{"formula": "Na2CuAs", "sg": "Cmcm, no. 63", "case": "bands: hse06, direction: fastest, kelvin: 300, field: 100, length: 50, deformation: 2.2", "xc": "ensemble Monte Carlo (on r2SCAN's valleys corrected by HSE06, with an input set by hand)", "remark": "with an input chosen by hand, with imaginary phonons left out", "mean electron velocity over the first 50 nm of travel (E = 100 kV/cm) [10⁷ cm/s]": 1.15, "longitudinal electron mobility (∥ E, Monte Carlo) [cm² V⁻¹ s⁻¹]": 230}
{"formula": "Cu2CdGeSe3S", "sg": "Cm, no. 8", "xc": "Boltzmann equation in r2SCAN", "Wigner coherence term as a fraction of the total lattice thermal conductivity at room temperature (r2SCAN, Boltzmann transport) [%]": 2.60, "max-to-min anisotropy ratio of the phonon thermal conductivity at room temperature from r²SCAN BTE calculations": 1.21, "lattice thermal conductivity along the least conductive direction at room temperature (BTE, r2SCAN) [W m-1 K-1]": 3.64, "mean phonon Γ/ω at room temperature (r2SCAN BTE) [%]": 3.57, "average lattice thermal conductivity at room temperature (r2SCAN) [W m-1 K-1]": 3.99}
{"formula": "chalcopyrite ZnGeP2", "sg": "I-42d", "xc": "r2SCAN", "largest eigenvalue of κ_lat (r2SCAN, phonon BTE, T = 300 K) [W m-1 K-1]": 41.46}
{"formula": "Nb8In", "sg": "I4/mmm, no. 139", "xc": "r2SCAN", "relative spread of the superconducting gap over the Fermi surface (r2SCAN, with any SOC correction) [%]": 30, "clean-limit London penetration depth (r2SCAN, with any spin-orbit correction) [nm]": 62, "clean-limit coherence length (r2SCAN, with any SOC correction) [nm]": 26, "λ × mean-squared phonon energy from r2SCAN (SOC correction included, if any) [meV²]": 273, "r2SCAN logarithmically averaged phonon energy ħω_log, with the spin-orbit coupling correction if any [meV]": 13.5, "thermodynamic critical magnetic field at 0 K [mT]": 150}
{"formula": "In3Se2S2", "sg": "C2/m, no. 12", "xc": "r2SCAN+rVV10", "heat of formation [eV per atom]": -0.65}
{"formula": "Ca3SnSe4", "sg": "P4/mmm, no. 123", "xc": "strained cells' stresses (r2SCAN)", "longitudinal modulus used as AMSET input [GPa]": 96}
{"formula": "Nb3Ga2", "sg": "P4/mbm, no. 127", "case": "(111) slab", "xc": "r2SCAN", "surface energy σ [J/m^2]": 2.41}
{"formula": "LiCrBr4", "sg": "P2/m, no. 10", "xc": "Boltzmann equation in r2SCAN+rVV10", "remark": "without scattering by spins", "max-to-min anisotropy ratio of the phonon thermal conductivity at room temperature from r²SCAN BTE calculations": 7.93, "lattice thermal conductivity along the least conductive direction at room temperature (BTE, r2SCAN) [W m-1 K-1]": 0.69, "average lattice thermal conductivity at room temperature (r2SCAN+rVV10) [W m-1 K-1]": 2.75}
{"formula": "Heusler Cu2TiIn", "sg": "Fm-3m", "xc": "r2SCAN", "mass per unit volume [g/cc]": 8.08, "decomposition energy (negative if stable) [meV/atom]": 3, "crystal binding energy relative to isolated atoms [eV per atom]": 3.88, "DOS(E_F) [per eV per atom]": 0.45}
{"formula": "BaPb", "sg": "Cmcm, no. 63", "case": "(010) slab", "xc": "r2SCAN", "surface energy σ [J/m^2]": 0.28}
{"formula": "Ho3NTe3", "sg": "P21/c, no. 14", "xc": "HSE06", "volume [A^3/atom]": 27.8}
{"formula": "MgZnSe2", "sg": "P-4m2, no. 115", "xc": "derived from AMSET without the carriers' screening of phonons (r2SCAN's bands fitted to HSE06's, with spin-orbit coupling), and from the phonons' Boltzmann equation (r2SCAN+rVV10)", "peak n-type ZT at 900 K with the lattice thermal conductivity scaled from 300 K": 0.093}
{"formula": "Hf6Zr3N", "sg": "Cmc21, no. 36", "case": "(100) slab", "xc": "r2SCAN", "surface energy σ [J/m^2]": 1.88}
{"formula": "AgMg2GaSe4", "sg": "I-42m, no. 121", "xc": "r2SCAN", "largest eigenvalue of κ_lat (r2SCAN, phonon BTE, T = 300 K) [W m-1 K-1]": 2.55}
{"formula": "CsCl-type PdBe", "xc": "phonons alone in r2SCAN, at 300 K", "r2SCAN electron mean free path at room temperature, including any spin-orbit correction [nm]": 11.8, "phonon-limited electrical resistivity at room temperature [μΩ-cm]": 10.09}
{"formula": "Mn2CoB2", "sg": "P4/mbm, no. 127", "xc": "r2SCAN", "volume [A^3/atom]": 9.1}
{"formula": "MgZn2Se3", "sg": "Cc, no. 9", "xc": "strained cells' stresses (r2SCAN+rVV10)", "longitudinal modulus used as AMSET input [GPa]": 93}
{"formula": "Ta2BS", "sg": "P63/mmc", "xc": "r2SCAN", "lowest plasma frequency ω_p along any direction [eV]": 4.48, "maximum plasma frequency over all directions [eV]": 5.67, "plasma energy along the a direction [eV]": 5.67, "ω_p,b [eV]": 5.67, "ω_p,c [eV]": 4.48, "rms group velocity of electrons at the Fermi energy [10⁵ m/s]": 7.30}
{"formula": "Mg5CdO6", "sg": "P-3m1, no. 164", "xc": "r2SCAN", "magnetic moment [μ_B/atom]": 0.00}
{"formula": "Mg2In2Se5", "sg": "P-3m1", "xc": "Boltzmann equation in r2SCAN+rVV10", "Wigner coherence term as a fraction of the total lattice thermal conductivity at room temperature (r2SCAN, Boltzmann transport) [%]": 3.61, "max-to-min anisotropy ratio of the phonon thermal conductivity at room temperature from r²SCAN BTE calculations": 5.21, "lattice thermal conductivity along the least conductive direction at room temperature (BTE, r2SCAN) [W m-1 K-1]": 0.93, "mean phonon Γ/ω at room temperature (r2SCAN BTE) [%]": 3.53, "directionally averaged κ_L at room temperature (r2SCAN, with vdW corrections for layers and chains) [W m-1 K-1]": 3.54}
{"formula": "SrMg2P2", "sg": "P-3m1", "xc": "ensemble Monte Carlo (on r2SCAN's valleys corrected by HSE06)", "remark": "still rising where the simulation ends", "electron v_d,max [10⁷ cm/s]": 1.409}
{"formula": "Bi3SbO7", "sg": "P-1", "case": "(110) surface", "xc": "r2SCAN", "surface energy σ [J/m^2]": 0.40}
{"formula": "Al2CS", "sg": "I-42d", "xc": "r2SCAN", "largest eigenvalue of κ_lat (r2SCAN, phonon BTE, T = 300 K) [W m-1 K-1]": 69.46, "r2SCAN isotope effect P = (κ_pure − κ_nat)/κ_nat on the lattice thermal conductivity at room temperature [%]": 1.83}
{"formula": "CdMnSn2O6", "sg": "R3, no. 146", "xc": "r2SCAN", "magnetic moment [μ_B/atom]": 0.00}